First-principles data

r2SCAN meta-GGA gives CsMn2Sb2 (P-3m1) a max. atomic moment of 4.12 μB, a saturation magnetisation μ_0M_s of 0.00 T, an absolute value of the spin polarization at EF of 0.0 % and an E(lowest non-FM order) − E(FM) of -65 meV per magnetic atom.
r2SCAN meta-GGA gives NiEr3Si5 (#189) a density of 7.51 g/cm^3, a formation energy with respect to competing phases of 207 meV atom⁻¹ and an electronic density of states at the Fermi level N(EF) of 0.40 per eV per atom.
r2SCAN+U gives AuMnF5 (#15) a max. atomic moment of 3.92 μB, a saturation magnetisation μ_0M_s of 0.00 T, an absolute value of the spin polarization at EF of 0.0 % and an E(lowest non-FM order) − E(FM) of -18 meV per magnetic atom.
r2SCAN meta-GGA gives Be3Ti3ZrSi3 (#38) a magnetization M of 0.0 μB per atom.
r2SCAN+U gives TaTiCrO6 (#102) a density of 6.48 g/cm^3 and a formation energy with respect to competing phases of -1 meV atom⁻¹.
PBE+U gives VFeO3 (#161) a V/N of 10 Å3/atom.
DFT (PBE) predicts that Fe4Ti3Ge (#141) has a V/N of 13 Å3/atom.
r2SCAN meta-GGA predicts that LaCu2Ag3 (P6/mmm) (element: H) has an avg. E_bind of H inserted into the host of 0.16 eV.